DFT results

| formula | space group | case | functional | remark | result |
|---|---|---|---|---|---|
| Cd3Pb3SSe2Te3 | Cm | - | PBE | doubtful: the gap is so narrow that the bands may be inverted | directional harmonic mean hole mass ⟨1/m_h*⟩⁻¹ 0.463 m0 |
| ClPPbTa | P3m1 | two-dimensional structure, 1-layer | PBE+D3(BJ) | doubtful | mean density of states in a window of roughly ±0.2 eV centred on E_F 0.350 states/eV per atom |
| HfZrN2 | P4/mmm | neutral N vacancy (next to 2 Hf and 4 Zr), 32-atom cell | PBEsol | - | average nearest-neighbor outward relaxation at the defect site 0.030 angstrom; displacement d_max of the most displaced host atom 0.062 angstrom |
| GeN8Si5 | I-4 | neutral Si monovacancy (V_{Si}) (site 1 of 2), 28 atoms/cell | r2SCAN+D3(BJ)-ATM | - | total magnetization of the cell 4 μB; highest spin moment of any atom 0.510 μB |
| BiMnSbTe4 | R3m | - | PET-OMat-S+D3(BJ) (machine-learned potential) | - | isotropic shear modulus μ (Hill approximation) 18.96 GPa; E_Hill 48.78 GPa; single-crystal elastic constant C11 66.09 GPa; single-crystal elastic constant C12 24.40 GPa; single-crystal elastic constant C13 27.78 GPa; single-crystal elastic constant C33 51.95 GPa |
| rhenium tungsten sulfide ReWS4 | - | two-dimensional structure | PBEsol | - | computed band-gap energy 0.00 eV |
| alpha-trimagnesium dibismuthide | - | - | PET-OMat-S (machine-learned potential) | - | mean atomic volume 28.7 Å³/atom |
| ZrS2 | P21/c | (010) surface, 12.7 Å film | PBEsol | - | average nearest-neighbor distance 2.469 angstrom; distance between the top and bottom atomic planes of the slab 11.39 angstrom; minimum nearest-neighbour distance 2.338 angstrom |
| Mn3Si | Fm-3m | neutral Mn vacancy (next to 4 Mn and 4 Si), 32-atom cell | r2SCAN | doubtful: the cells may be in different spin or electronic states, so their differences needn't come from the stated change | mean density of states in a window of roughly ±0.4 eV centred on E_F 0.822 states/eV per atom; spin polarization P close to the Fermi level -13.56 %; total magnetization of the cell 33.09 μB; highest spin moment of any atom 2.881 μB |
| hcp yttrium (0001) surface | P63/mmc | 8.4 Å thin film | MEAM (force field) | - | surface formation energy 1.66 J m-2 |
| PtNiAl2 | Pmn21 | (100) surface, 4.1 Å film | PBEsol | doubtful: it includes the strain energy of another functional's geometry | surface formation energy 1.92 J m-2 |
| lead titanium tin oxide Pb3Ti2SnO9 | P4mm | neutral Ti monovacancy (V_{Ti}) (site 2 of 2), 30 atoms/cell | LDA | - | highest spin moment of any atom 0.000 μB |